At the r2SCAN with half a core hole level, the mean spectrum of 8 random O atoms in a-InGaO (In:Ga = 2:1) (defect-free, quenched sample 1, 1 eV broadening, energy scale calibrated to ZnO's measured peak) (remark: not checked against measurements; a learned potential made the glass) shows a peak cross-section of the O K-edge absorption (1st of 2 peaks) of 1.01 Mb and a peak cross-section of the O K-edge absorption (2nd of 2 peaks) of 0.42 Mb.
At the LAK with a full core hole on r2SCAN geometries level, an O atom (neighbours Ga at 1.93 Å (which has 5 O), Zn at 2.03 Å (5 O), In at 2.12 Å (6 O), In at 2.28 Å (6 O)) in a-InGaZnO4 (cooling rate 270 K/ps) (defect-free, quenched sample 5, rearranged to a lower form, 1 eV broadening, energy scale calibrated to ZnO's measured peak) (remark: not checked against measurements; a learned potential made the glass) shows a peak cross-section of the O K-edge absorption (1st of 3 peaks) of 1.39 Mb, a peak cross-section of the O K-edge absorption (2nd of 3 peaks) of 0.61 Mb and a peak cross-section of the O K-edge absorption (3rd of 3 peaks) of 0.70 Mb.
At the LAK with a full core hole on r2SCAN geometries level, an O atom (of a hydroxyl; neighbours Ga at 1.89 Å (which has 4 O), Ga at 1.94 Å (4 O); H at 0.968 Å; 0.97 Å from the defect) at interstitial H (charge +1; as a hydroxyl; nearest metals Ga at 2.5 Å, Ga at 2.6 Å, Ga at 3.1 Å, Ga at 3.4 Å and Ga at 3.5 Å) in amorphous Ga-Zn oxide (Ga:Zn = 5:1) (1 eV broadening, energy scale calibrated to ZnO's measured peak) (remark: not checked against measurements; a learned potential made the glass) shows a peak cross-section of the O K-edge absorption (1st of 4 peaks) of 2.18 Mb, a peak cross-section of the O K-edge absorption (2nd of 4 peaks) of 0.64 Mb, a peak cross-section of the O K-edge absorption (3rd of 4 peaks) of 0.54 Mb and a peak cross-section of the O K-edge absorption (4th of 4 peaks) of 0.42 Mb.
According to r2SCAN with half a core hole, an O atom (neighbours Ga at 1.83 Å (which has 4 O), Zn at 1.93 Å (4 O), Ga at 2.10 Å (5 O)) in amorphous Ga-Zn oxide (Ga:Zn = 2:1) (defect-free, quenched sample 6, 1 eV broadening, energy scale calibrated to ZnO's measured peak) (remark: not checked against measurements; a learned potential made the glass) has a peak cross-section of the O K-edge absorption (1st of 3 peaks) of 0.98 Mb, a peak cross-section of the O K-edge absorption (2nd of 3 peaks) of 1.08 Mb and a peak cross-section of the O K-edge absorption (3rd of 3 peaks) of 0.58 Mb.